Within PBE, gallium aluminum nitride (GaAl3N4) (P-43m) is found to have a softest optical mode frequency at q = 0 (negative if unstable) of 241.0 cm-1 and a relative permittivity εr (electronic contribution, averaged over directions) of 4.914.
Within GFN1-xTB (tight binding), gallium aluminum phosphide (GaAlP2) (P-4m2) is found to have a softest optical mode frequency at q = 0 (negative if unstable) of 106.0 cm-1.
Within PET-OMat-S (machine-learned potential), tantalum tungsten molybdenum nitride (TaWMo2N4) (P3m1) is found to have a softest optical mode frequency at q = 0 (negative if unstable) of 95.47 cm-1.
Within SevenNet-0 (machine-learned potential), iron cobalt lead carbide (Fe3Co3Pb2C2) (Pmmm) is found to have a softest optical mode frequency at q = 0 (negative if unstable) of 55.48 cm-1.
Within PBEsol, wurtzite SiC ((0001) plane strained biaxially by -1.5%) is found to have a softest optical mode frequency at q = 0 (negative if unstable) of 252.3 cm-1.
RbTl2Bi intermetallic (Fm-3m) was studied in SevenNet-0 (machine-learned potential), where its softest optical mode frequency at q = 0 (negative if unstable) equals 44.44 cm-1.
B2 CoGa (Pm-3m) ((001) plane strained biaxially by -4.5%) was studied in r2SCAN (remark: doubtful: differences from other cells or methods may come from unequal k-meshes, smearings or other settings), where its softest optical mode frequency at q = 0 (negative if unstable) equals 246.6 cm-1.
Within r2SCAN, Al6PAs2Sb3 (P3m1) is found to have a softest optical mode frequency at q = 0 (negative if unstable) of 38.91 cm-1.
1T-VSe2 (same cell size and shape as PtSe2) was studied in PBE+D3(BJ), where its softest optical mode frequency at q = 0 (negative if unstable) equals 112.6 cm-1.
Within PBE, LiF2H (R-3m) ((0001) plane strained biaxially by -1%) is found to have a softest optical mode frequency at q = 0 (negative if unstable) of 154.5 cm-1, a relative permittivity εr (electronic contribution, averaged over directions) of 1.912, a long-wavelength index of refraction (isotropic average) of 1.383 and a birefringence n∥ − n⊥ relative to the optic axis of 0.103. Experimentally, unstrained LiF2H (R-3m) has a refractive index of 1.319 (at 589 nm, middle principal value).
Ge3Si (P3m1) (-1.5% uniaxial strain along [0001]) was studied in PBE, where its softest optical mode frequency at q = 0 (negative if unstable) equals 57.31 cm-1.
Within MACE-MPA-0 (machine-learned potential), Heusler Co2MnSi (Fm-3m) is found to have a softest optical mode frequency at q = 0 (negative if unstable) of 230.1 cm-1.
Within PBEsol, delafossite ScCuO2 (R-3m) is found to have a softest optical mode frequency at q = 0 (negative if unstable) of 134.7 cm-1, a relative permittivity εr (electronic contribution, averaged over directions) of 6.066 and a long-wavelength index of refraction (isotropic average) of 2.463.
Within MACE-MPA-0 (machine-learned potential), lithium tantalum selenide (Li5TaSe5) (C2/m) is found to have a softest optical mode frequency at q = 0 (negative if unstable) of -69.71 cm-1.
Within PET-OMAD-S (machine-learned potential), TaAl (Cmmm) (remark: doubtful: it relaxed to a cell whose proportions differ from the given one's by over 8%) is found to have a softest optical mode frequency at q = 0 (negative if unstable) of 223.6 cm-1.
TiSiO4 (F-43m) was studied in PBEsol, where its softest optical mode frequency at q = 0 (negative if unstable) equals 27.73 cm-1, its relative permittivity εr (electronic contribution, averaged over directions) equals 2.597, its long-wavelength index of refraction (isotropic average) equals 1.612 and its birefringence n∥ − n⊥ relative to the optic axis equals 0.000.
wurtzite CdSe (P63mc) (-2.4% biaxial strain in the (0001) plane) was studied in PBE, where its softest optical mode frequency at q = 0 (negative if unstable) equals 29.62 cm-1.
Within PBEsol, zinc-blende ZnS (F-43m) (-1% uniaxial strain along [111]) is found to have a softest optical mode frequency at q = 0 (negative if unstable) of 282.2 cm-1, a relative permittivity εr (electronic contribution, averaged over directions) of 6.064, a long-wavelength index of refraction (isotropic average) of 2.462 and a birefringence n∥ − n⊥ relative to the optic axis of -0.014. As measured, unstrained ZnS (sphalerite, F-43m) has a refractive index of 2.37 (at 589 nm, mineral). As measured, unstrained ZnS (wurtzite, P63mc) has a size of the birefringence of 0.004 (single crystal, at 1400 nm). As measured, unstrained ZnS (zinc blende, F-43m) has an electronic permittivity of 5.1.
LiSbS2 (R3m) was studied in PET-MAD-S 1.6 (machine-learned potential), where its softest optical mode frequency at q = 0 (negative if unstable) equals 105.7 cm-1.
barium lead tin oxide (Ba2PbSnO6) (Fm-3m) was studied in PBEsol, where its softest optical mode frequency at q = 0 (negative if unstable) equals -131.9 cm-1.
tungsten phosphide (WP) (P-6m2) was studied in PBE, where its softest optical mode frequency at q = 0 (negative if unstable) equals 389.1 cm-1.
InAl2Sb2As (P3m1) was studied in SevenNet-l3i5 (machine-learned potential), where its softest optical mode frequency at q = 0 (negative if unstable) equals 39.79 cm-1.
Within r2SCAN, rock-salt ScS ((001) plane strained biaxially by +1%) is found to have a softest optical mode frequency at q = 0 (negative if unstable) of 295.7 cm-1.
An ultrathin sheet of niobium selenide (NbSe2) (under an in-plane biaxial strain of +0.5%) was studied in PET-MAD-S 1.6 (machine-learned potential), where its softest optical mode frequency at q = 0 (negative if unstable) equals 110.9 cm-1.
Within PET-OMat-S (machine-learned potential), Pb3SSeTe (I4mm) is found to have a softest optical mode frequency at q = 0 (negative if unstable) of -51.10 cm-1.
W5Mo2 intermetallic (Fmmm) was studied in PET-OMat-S (machine-learned potential), where its softest optical mode frequency at q = 0 (negative if unstable) equals 58.74 cm-1.
Within PET-OMat-S (machine-learned potential), InGaNAs (R3m) is found to have a softest optical mode frequency at q = 0 (negative if unstable) of 72.70 cm-1.
Within PBE, cubic perovskite SrNbO3 (Pm-3m) is found to have a softest optical mode frequency at q = 0 (negative if unstable) of 84.94 cm-1.
Within MACE-MPA-0 (machine-learned potential), Co3Pt2 (C2/m) is found to have a softest optical mode frequency at q = 0 (negative if unstable) of 119.0 cm-1.
SiSe2 (I-42d) (same cell size and shape as SiS2) was studied in PBE, where its softest optical mode frequency at q = 0 (negative if unstable) equals 80.60 cm-1.
Ru4GeSi (P-6) was studied in PET-OMat-S (machine-learned potential), where its softest optical mode frequency at q = 0 (negative if unstable) equals 57.06 cm-1.
Within PBE, AgCuNiBi intermetallic (F-43m) is found to have a softest optical mode frequency at q = 0 (negative if unstable) of 80.98 cm-1.